Computed values

AgNiCo<sub>2</sub> [I4/mmm, #139], Ir<sub>Co</sub> defect, 1 in 18
functional: DFT-PBEsol
density of states within about 0.4 eV of the Fermi energy: 1.283 states/eV per atom
spin polarisation in the vicinity of the Fermi level: -70.82 %
total spin magnetic moment of the cell: 34.76 Bohr magnetons
max. atomic spin moment m<sub>s</sub>: 1.777 Bohr magnetons